DFT results

Within r²SCAN+rVV10, tetragonal AcLiSb₂ (P4/nmm) is found to have a mass density of 6.97 g cm⁻³, a decomposition energy ΔEd (compound minus competing phases) of -42 meV per atom, a cohesive energy of 3.81 eV atom⁻¹ and a total DOS at the Fermi energy of 0.19 per eV per atom.

PbBi2Te2Se2 (R-3m) was studied in optB86b-vdW, where its mass density equals 7.77 g cm⁻³ and its decomposition energy ΔEd (compound minus competing phases) equals -3 meV per atom.

Within DFT (r2SCAN), trigonal WNb₂K₂O₉ (P3m1) is found to have a mass density of 5.26 g cm⁻³, a decomposition energy ΔEd (compound minus competing phases) of 30 meV per atom and a cohesive energy of 6.07 eV atom⁻¹.

Within r²SCAN+rVV10, monoclinic Ba₃Ge₂SiO₉ (C2/c) is found to have a mass density of 4.57 g cm⁻³ and a cohesive energy of 5.80 eV atom⁻¹.

monoclinic MoHf₂Li₁₀N₈ (P2₁/m) was studied in DFT (r2SCAN), where its mass density equals 5.10 g cm⁻³, its decomposition energy ΔEd (compound minus competing phases) equals 36 meV per atom and its cohesive energy equals 4.51 eV atom⁻¹.

monoclinic Zr₂YCsO₆ (Cm) was studied in DFT (r2SCAN), where its mass density equals 4.07 g cm⁻³ and its cohesive energy equals 6.70 eV atom⁻¹.

orthorhombic YCa₂NaO₄ (Pmmm) was studied in r²SCAN+rVV10, where its mass density equals 3.91 g cm⁻³ and its cohesive energy equals 5.84 eV atom⁻¹.

Within r²SCAN+rVV10, monoclinic InCsBr₃ (P2₁/c) is found to have a mass density of 4.00 g cm⁻³, a decomposition energy ΔEd (compound minus competing phases) of 43 meV per atom and a cohesive energy of 2.97 eV atom⁻¹.

Within DFT (r2SCAN), monoclinic molybdenum trioxide (Cc) is found to have a mass density of 4.40 g cm⁻³, a decomposition energy ΔEd (compound minus competing phases) of 15 meV per atom and a cohesive energy of 5.59 eV atom⁻¹. In experiments on MoO3 (molybdite, orthorhombic, Pnma), the density is 4.692 g/cm³ (294 K). In experiments on MoO3 (orthorhombic, Pnma), the cohesive energy is 2136 kJ/mol (atomization energy at 0 K).

Within r²SCAN+rVV10, hexagonal PtLi₂Te (P6₃/mmc) is found to have a mass density of 7.58 g cm⁻³, a cohesive energy of 3.62 eV atom⁻¹ and a total DOS at the Fermi energy of 0.068 per eV per atom.

tetragonal Sn₄YAs₅ (I4/m) was studied in DFT (r2SCAN), where its mass density equals 6.42 g cm⁻³, its decomposition energy ΔEd (compound minus competing phases) equals 114 meV per atom, its cohesive energy equals 3.46 eV atom⁻¹ and its total DOS at the Fermi energy equals 0.33 per eV per atom.

rhombohedral ZnCaGe₂O₆ (R3) was studied in DFT (r2SCAN), where its mass density equals 4.87 g cm⁻³ and its cohesive energy equals 4.95 eV atom⁻¹.

orthorhombic germanium monosulfide (Cmcm) was studied in r²SCAN+rVV10, where its mass density equals 3.63 g cm⁻³, its decomposition energy ΔEd (compound minus competing phases) equals 28 meV per atom and its cohesive energy equals 3.84 eV atom⁻¹. As measured, GeS (Pnma) has a cohesive energy of 715 kJ/mol (heats of formation). As measured, GeS (amorphous) has a density of 3.31 g/cm³ (freshly precipitated powder).

hexagonal SnCd₂K₂Sb (P6̄m2) was studied in DFT (r2SCAN), where its mass density equals 4.28 g cm⁻³, its cohesive energy equals 1.94 eV atom⁻¹ and its total DOS at the Fermi energy equals 0.239 per eV per atom.

cubic barium samarium tantalate (Pn3̄) was studied in DFT (r2SCAN), where its mass density equals 7.45 g cm⁻³ and its decomposition energy ΔEd (compound minus competing phases) equals 6 meV per atom.

Within DFT (r2SCAN), rhombohedral Cu₂YLi₂Si₂ (R3̄m) is found to have a mass density of 4.17 g cm⁻³, a decomposition energy ΔEd (compound minus competing phases) of 17 meV per atom, a cohesive energy of 3.95 eV atom⁻¹ and a total DOS at the Fermi energy of 0.24 per eV per atom.

Li3ReO5 (P-1) was studied in DFT (r2SCAN), where its mass density equals 5.39 g cm⁻³, its decomposition energy ΔEd (compound minus competing phases) equals 55 meV per atom and its cohesive energy equals 4.98 eV atom⁻¹.

Within rev-vdW-DF2, monoclinic Sc₂PbBr₆Cl₂ (P2) is found to have a mass density of 4.08 g cm⁻³ and a decomposition energy ΔEd (compound minus competing phases) of 55 meV per atom.

rhombohedral AlInSi₂Te₆ (R3) was studied in r²SCAN+rVV10, where its mass density equals 5.31 g cm⁻³, its decomposition energy ΔEd (compound minus competing phases) equals 1 meV per atom and its cohesive energy equals 3.42 eV atom⁻¹.

beta-divanadium hydride (C2/m) was studied in DFT (r2SCAN), where its mass density equals 6.00 g cm⁻³, its decomposition energy ΔEd (compound minus competing phases) equals 9 meV per atom, its cohesive energy equals 4.07 eV atom⁻¹ and its total DOS at the Fermi energy equals 0.71 per eV per atom.

tetragonal CsBrF (P4/mmm) was studied in rev-vdW-DF2, where its mass density equals 4.36 g cm⁻³, its decomposition energy ΔEd (compound minus competing phases) equals 183 meV per atom and its total DOS at the Fermi energy equals 0.20 per eV per atom.

orthorhombic Li₅KSe₃ (Amm2) was studied in r²SCAN+rVV10, where its mass density equals 2.86 g cm⁻³ and its cohesive energy equals 3.29 eV atom⁻¹.

Within DFT (r2SCAN), KMoSbO6 (Ima2) is found to have a mass density of 4.20 g cm⁻³, a decomposition energy ΔEd (compound minus competing phases) of -7 meV per atom and a cohesive energy of 4.85 eV atom⁻¹.

Within DFT (r2SCAN), rhombohedral NbThN₃ (R3m) is found to have a mass density of 8.83 g cm⁻³ and a cohesive energy of 6.82 eV atom⁻¹.